compound  symmetry  lab value  functional  result
ordered Rb$_{0.5}$Na$_{0.5}$NbO$_{3}$  P4mm  -  G0W0 from r2SCAN  lowest direct E$_{g}$^QP (G0W0 from r2SCAN) 4.36 eV; smallest vertical gap minus band gap by single-shot GW on r2SCAN orbitals 1.01 eV
Br$_{5}$PtRhS  P$\bar{1}$  -  r2SCAN+rVV10  maximum eigenvalue of the hole effective-mass tensor 3.85 m₀; splitting between the top two valence bands at the VBM 0.27 eV; minimum interband spacing to the next-higher band over near-edge electron states 0.21 eV; minimum splitting between the top two valence bands near the VBM 0.09 eV; electron mass m$_{n}$* along the lightest direction parallel to the layers 0.69 m₀; in-plane electron effective mass anisotropy ratio (max/min) 18.7
HfNb4SnC4  R3m  -  PBEsol  ρ 9.07 g/cm3; total density of states (TDOS) at E$_{F}$ 0.49 per eV per atom
NbRu$_{2}$Ti  Fm$\bar{3}$m  -  r²SCAN  V/N 15.1 A^3/atom
L12 Rh$_{3}$Ti  -  density 10.51 g/cm³  r²SCAN  ρ 10.62 g/cm3; ΔE vs. competing phases -58 meV atom⁻¹; atomisation energy per atom 5.92 eV atom⁻¹; total density of states (TDOS) at E$_{F}$ 0.83 per eV per atom
GeCl2  P41212  -  r²SCAN  CBM effective mass 0.73 m₀
CsSn2F5  Fmm2  -  r2SCAN+rVV10  net magnetic moment μ 0.00 μ_B/atom
Hg$_{2}$O  P2$_{1}$/c  -  r²SCAN  V/N 20.4 A^3/atom